Formula, Space group, System, Method, Remark, Result
C, Fd-3m, "He interstitial at the Lomer dislocation, Burgers vector 1/2⟨110⟩, line along ⟨110⟩, glide plane (001), core structure: 5/7 ring, one defect per 10.1 Å of line", r2SCAN, this method missed its lab check in Si; the crystal between the cell's cores is strongly sheared, binding energy to the dislocation in charge state 0 (positive = attractive) 3.51 eV
Si, Fd-3m, "interstitial Ga at the 90° Shockley partial, Burgers vector 1/6⟨112⟩, line along ⟨110⟩, glide plane (111), core structure: glide set, with the single-period reconstruction, one defect per 15.4 Å of line", HSE06 on r2SCAN geometries, "the same calculation in r2SCAN missed its lab check; the clean core has a lower form, which was corrected for", "dislocation binding energy with the Fermi level at the middle of the band gap, positive if attractive, defect charge +1 in the bulk and 0 at the dislocation core 0.97 eV; binding energy to the dislocation in charge state +1 (positive = attractive) 0.92 eV"
SiC, F-43m, "B_Si at the C core of the 30° Shockley partial dislocation, Burgers vector 1/6⟨112⟩, line along ⟨110⟩, glide plane (111), core structure: glide set, with its core atoms paired along the line, one defect per 12.3 Å of line", HSE06 on r2SCAN geometries, the same calculation in r2SCAN missed its lab check in Si, binding energy to the dislocation in charge state -1 (positive = attractive) 0.34 eV; binding energy to the dislocation in charge state +1 (positive = attractive) 1.74 eV; binding energy to the dislocation in charge state 0 (positive = attractive) 0.81 eV
GaP (gallium phosphide), F-43m, "silicon replacing phosphorus at the gallium core of the Lomer edge dislocation, Burgers vector 1/2⟨110⟩, line along ⟨110⟩, glide plane (001), core structure: 5/7 ring, one defect per 15.4 Å of line", r2SCAN, this method missed its lab check in Si; the crystal between the cell's cores is strongly sheared, binding energy to the dislocation in charge state 0 (positive = attractive) 0.85 eV
GaN (gallium nitride), P63mc, "Sn substituting for Ga at an undissociated basal screw dislocation, Burgers vector 1/3⟨11-20⟩, line along ⟨11-20⟩, core structure: shuffle set, in the middle of a six-membered ring, one defect per 12.7 Å of line", dielectric-dependent r2SCAN hybrid on r2SCAN geometries, the same calculation in r2SCAN missed its lab check in Si, binding energy to the dislocation in charge state +1 (positive = attractive) 0.55 eV
InP, F-43m, "Mn on In's site at the P core of the 30° Shockley partial, Burgers vector 1/6⟨112⟩, line along ⟨110⟩, glide plane (111), core structure: glide set, with its core atoms paired along the line, one defect per 16.7 Å of line", r2SCAN, "this method missed its lab check in Si; includes the potential of a charged line, which depends on the cell", binding energy to the dislocation (positive = attractive) at a Fermi level 0.49 eV above the VBM 0.31 eV; binding energy to the dislocation (positive = attractive) at a Fermi level 0.99 eV above the VBM 0.31 eV
Ge, Fd-3m, "interstitial helium atom at a 30° Shockley partial dislocation, Burgers vector 1/6⟨112⟩, line along ⟨110⟩, glide plane (111), core structure: glide set, with its core atoms paired along the line, one defect per 16.1 Å of line", r2SCAN, this method missed its lab check in Si, binding energy to the dislocation in charge state 0 (positive = attractive) 0.56 eV